First-principles data

Crystal  Case  Functional  Remark  Result
Ge(111), with one H on each top Ge atom  etch step (*Ge)Ge(OH)3 + H2O(g) + NH3(g) → *GeH + Ge(OH)4(g) + NH3(g) (H2O breaking the last Ge-Ge back bond, with NH3 as the proton's relay; once the site has reacted with 2 H2O), 1.25 nm² cell  HSE06-D3(BJ)//r2SCAN+rVV10  r2SCAN+rVV10 missed its lab check on barriers; may include the relief of strain in an etched pit  backward activation energy E_a,b (adsorbed products as reference) 0.72 eV
hydroxylated anatase TiO₂(001) with 4.7 terminal OH/nm²  reaction OH* + AcOH → OAc* + H2O (surface group's replacement), surface supercell of 1.28 nm²  HSE06-D3(BJ)//r2SCAN+rVV10  not checked against measurements; a higher saddle may lie on the way; the saddle covers only a later part of the step; the saddle covers only part of the step  energy barrier of the reverse surface reaction, from adsorbed products 0.01 eV
clean (0001) surface of Ru  reaction TiCl3* → TiCl2* + Cl* (further dissociation; following TiCl4 → TiCl3* + Cl*; the grafted Ti is bonded to three Ru of the surface), surface supercell of 1.01 nm²  rev-vdW-DF2//r2SCAN+rVV10  not checked against measurements; a higher saddle may lie on the way; the forward barrier counts from a state in which a bond has already changed; the saddle covers only a later part of the step; the saddle covers only part of the step; the starting surface has a lower form  reverse activation barrier E_a(rev) 0.23 eV
biaxially strained H-covered Si(001)-(2×1), ε = −1.5%  reaction H* + H* → H2(g) (recombinative desorption; both atoms leave one Si atom) with both atoms from the first of two neighbouring top atoms that aren't dimerised (SiH-H and SiH-H), surface supercell of 2.29 nm²  ωB97M-V//r2SCAN+rVV10  r2SCAN+rVV10 missed its lab check on barriers; a higher saddle may lie on the way  energy barrier of the reverse surface reaction, from adsorbed products -0.05 eV
a regular Si-Si bond near the interface of SiO2 on Si0.5Ge0.5(001) strained to Si  1.6 Å into the Si0.5Ge0.5 from interface 1, total charge 0, reaction: Si-Si + NH3 → Si-NH2 + H-Si  r2SCAN+rVV10  one path at one site in one model; an end point may not be fully relaxed; not checked against measurements  backward barrier 1.70 eV
bare a-Al₂O₃  ligand transfer O* + COCl2 → O-COCl* + Cl*, which hands Cl to a top Al atom (originally bonded to 3 O), cell area 1.11 nm²  ωB97M-V//r2SCAN+rVV10  not checked against measurements; a higher saddle may lie on the way; one patch of a glass that a learned potential made; the ligand ends on another atom; the saddle covers only a later part of the step; the saddle covers only part of the step  barrier height for the reverse reaction 1.32 eV
pristine (111) facet of bixbyite-phase In₂O₃  etch step ClF3(g) → ClF2 (on 1 In and 1 O) + F (on 2 In) (ClF3 breaking its Cl-F bond), in-plane cell area of 1.78 nm²  HSE06-D3(BJ)//r2SCAN+rVV10  not checked against measurements; a lower path may exist  backward barrier 2.49 eV
Si DB backed by three Si atoms near the Si(001)/HfO₂ interface  0.6 Å into the Si from interface 1, the upper (001) face of Si against HfO2, total charge 0, reaction: Si-F + H2O → Si-OH + HF  RPBE  one path at one site in one model; the bonds that change differ from those named; an end point may not be fully relaxed; the path dips below its end; not checked against measurements  backward barrier 0.35 eV; reaction energy ΔE_r (E_FS − E_IS) 0.35 eV
a C dangling bond (backed by three Si) near the interface of SiO2 on the polar faces of 4H-SiC  0.8 Å into the 4H-SiC from interface 2, the C face, (000-1), of 4H-SiC against SiO2, total charge 0, reaction: C• + H2S → C-SH + H  HSE06 hybrid DFT  one path at one site in one model; the bonds that change differ from those named; the end is hardly a minimum; not checked against measurements  backward barrier 0.02 eV; reaction energy ΔE_r (E_FS − E_IS) 2.14 eV
4H-SiC(0001):H  reaction SiH4(g) + H* → SiH3* + H2(g) (exchange with a surface group; the molecule's Si atom gives one of its own H atoms to the leaving group, and takes the surface's) at a surface Si atom, surface supercell of 0.98 nm²  ωB97M-V//r2SCAN+rVV10 with a CCSD(T) cluster correction  not checked against measurements; the path's product lies well above the lowest  energy barrier of the reverse surface reaction, from adsorbed products 0.51 eV
bare InAs(110)  etch step *In + *AsH2 + HF(g) → *In-F + AsH3(g) (HF turning AsH2 into AsH3; once the site has reacted with 2 HF), 1.57 nm² cell  RPBE//r2SCAN+rVV10  not checked against measurements; a higher saddle may lie on the way; the saddle covers only a later part of the step; the saddle covers only part of the step  backward activation energy E_a,b (adsorbed products as reference) 0.05 eV
amorphous HfO₂ surface with 6.7 OH nm⁻²  etch step *Hf + *OH + HF(g) + NH3(g) → *Hf-F + H2O(g) + NH3(g) (HF turning OH into H2O, with NH3 as the proton's relay), cell area 1.19 nm²  ωB97M-V//r2SCAN+rVV10  not checked against measurements; a higher saddle may lie on the way; one patch of a glass that a learned potential made; the product is barely a minimum; the saddle covers only a later part of the step; the saddle covers only part of the step  transition-state energy relative to the adsorbed products 0.03 eV
near-interfacial nitrogen vacancy in the SiO₂/GaN(11̄00) system  6.2 Å into the GaN from interface 1, total charge +1, reaction: the N vacancy + H2 → 2 H on its cations  r2SCAN meta-GGA  one path at one site in one model; not checked against measurements  backward barrier 1.97 eV
vacant O site near the junction of HfSiO₄ with the (001) surface of Si  7.1 Å into the amorphous HfSiO4 from interface 1, the upper (001) face of Si against HfSiO4, total charge +1, reaction: H in the O vacancy → the vacancy + H on a nearby anion  HISS  one path at one site in one model; the products have a lower arrangement; not checked against measurements  backward barrier 0.61 eV; reaction energy ΔE_r (E_FS − E_IS) 2.35 eV
As_2O≡Ga• centre near the interface of Al₂O₃ on cation-terminated In₀.₅Ga₀.₅As(001)  0.5 Å into the In0.5Ga0.5As from interface 1, the upper cation-terminated (001) face of In0.5Ga0.5As against Al2O3, total charge 0, reaction: among the atoms of Ga• + HCl, a step that breaks As-In, In-O, O-Al and Cl-H and forms In-O, In-Cl, Ga-H and Al-O  r2SCAN meta-GGA  one path at one site in one model; a more direct path may be much lower; an end point may not be fully relaxed; not checked against measurements  backward barrier 0.55 eV
fluorinated β-Ga2O3(010), with 2.9 terminal F and 8.7 bridging F per nm²  etch step *GaF2 + *O + HF(g) + H2O(g) → *GaF2-F + *O-H + H2O(g) (HF splitting its H-F bond over GaF2 and O, with H2O as the proton's relay), at a site with one Ga that starts bonded to F at 1.75, F at 1.99, O at 1.87, O at 1.87 and O at 2.05 Å, 1.37 nm² cell  rev-vdW-DF2//r2SCAN+rVV10  not checked against measurements; a barrierless path may exist; a higher saddle may lie on the way; the product is barely a minimum; the surface is metastable, as it has a lower form  backward activation energy E_a,b (adsorbed products as reference) -0.01 eV
β-phase Si₃N₄(0001) at coverages of 6.0 NH₂ nm⁻² and 6.0 NH nm⁻²  reaction N-SiH3* + N2H4 → N-SiH2(NHNH2)* + H2 (co-reactant's ligand exchange; following N-H* + SiH3(NiPr2) → N-SiH3* + HNiPr2; the grafted Si is bonded to one NH of the surface), simulation cell of area 1.50 nm²  HSE06-D3(BJ)//r2SCAN+rVV10 with a ωB97M-V cluster correction  r2SCAN+rVV10 missed its lab check on barriers; a higher saddle may lie on the way; the saddle covers only a later part of the step; the saddle covers only part of the step  reverse energy barrier from the product state before desorption 1.59 eV
near-interface Ga dangling bond backed by three N, SiO₂ on the polar faces of Al₀.₂₅Ga₀.₇₅N  0.6 Å into the Al0.25Ga0.75N from interface 1, the metal face, (0001), of Al0.25Ga0.75N against SiO2, total charge 0, reaction: among the atoms of Ga-H + HCl, a step that breaks Ga-O, Ga-H and Cl-H and forms Al-Cl and H-H  HSE06 hybrid DFT  one path at one site in one model; a more direct path may be much lower; an end point may not be fully relaxed; may include a change elsewhere in the stack; more than one step, with one saddle converged; the path dips below its end; not checked against measurements  backward barrier 1.42 eV
model-3 Si dangling bond (back-bonds: 2 Si, 1 O) near SiO₂ on Si(001)  0.7 Å into the Si from interface 2, total charge 0, reaction: Si-H + H′2 → Si-H′ + HH′  r2SCAN meta-GGA  one path at one site in one model; the products have a lower arrangement; the same calculation in HSE06 missed its lab check  backward barrier 1.34 eV; reaction energy ΔE_r (E_FS − E_IS) 0.13 eV
hydroxylated monoclinic ZrO2(-111), with 2.3 terminal OH, 2.3 bridging OH and 2.3 H2O per nm²  etch step *Zr + *OH + HF(g) + NH3(g) → *Zr-F + H2O(g) + NH3(g) (HF turning OH into H2O, with NH3 as the proton's relay), 1.33 nm² cell  RPBE//r2SCAN+rVV10  not checked against measurements; a higher saddle may lie on the way; the product is barely a minimum; the saddle covers only a later part of the step; the saddle covers only part of the step  backward activation energy E_a,b (adsorbed products as reference) 0.05 eV
α-cristobalite SiO2(101) with 4.9 single silanols per nm²  reaction O-H* + SiMe3Cl + NH3 → O-SiMe3* + NH3·HCl (first ligand exchange), 1.63 nm² cell  HSE06-D3(BJ)//r2SCAN+rVV10  r2SCAN+rVV10 missed its lab check on barriers; a higher saddle may lie on the way; the saddle covers only a later part of the step; the saddle covers only part of the step  energy barrier of the reverse surface reaction, from adsorbed products 1.27 eV
unpassivated clean GaN(112̄0) surface  reaction Mg(C5H5)2(g) → MgC5H5* + C5H5* (dissociative adsorption; MgC5H5 goes to the Ga atom and C5H5 to the N atom) at two top atoms that face each other across a trough (bare Ga and bare N), surface supercell of 1.14 nm²  rev-vdW-DF2//r2SCAN+rVV10  r2SCAN+rVV10 missed its lab check on barriers; a higher saddle may lie on the way; a lower path may exist; crowded by its periodic images; one fragment hasn't reached its own site; the saddle covers only a later part of the step; the saddle covers only part of the step  reverse activation barrier E_a(rev) 1.53 eV
amorphous Si2N2O with 1.7 NH2, 3.4 OH and 3.4 NH per nm²  etch step (*NH)2(*O)Si(OH) + HF(g) → (*NH)2SiF(OH) + *OH (HF breaking the Si-O back bond), at the Si that starts bonded to O at 1.62, O at 1.66, N at 1.70 and N at 1.73 Å, whose 1.66 Å bond breaks, 1.18 nm² cell  HSE06-D3(BJ)//r2SCAN+rVV10  r2SCAN+rVV10 missed its lab check on barriers; a higher saddle may lie on the way; its edge-sharing tetrahedra may be unusually reactive; one patch of a glass that a learned potential made; one site of one small amorphous model; the product has a lower form; the surface is metastable, as it has a lower form  backward barrier 1.47 eV
near-interface Ge dangling bond backed by three O, GeO₂ on Ge(001)  3.7 Å into the amorphous GeO2 from interface 2, total charge 0, reaction: Ge-H + HCl → Ge-Cl + H2  RPBE  one path at one site in one model; an end point may not be fully relaxed; not checked against measurements  backward barrier 1.66 eV